Computed values

At the r²SCAN level, interstitial Si at the Si core of the 90° Shockley partial in SiC (space group F-43m) (Burgers vector 1/6⟨112⟩, line along ⟨110⟩, glide plane (111), core structure: glide set, with the double-period reconstruction, one defect per 12.3 Å of line) (remark: this method missed its lab check in Si; the core shifts or is rebuilt, so it depends on the defects' spacing; an electronic state is unsure) shows an Eb to the dislocation (Eb > 0 attractive), EF at midgap, q_core = +2, q_bulk = +3 of 3.39 eV, a defect–dislocation binding energy for q = +2, positive for attraction of 3.81 eV, a defect–dislocation binding energy for q = +1, positive for attraction of 4.00 eV and a defect–dislocation binding energy for q = 0, positive for attraction of 4.18 eV.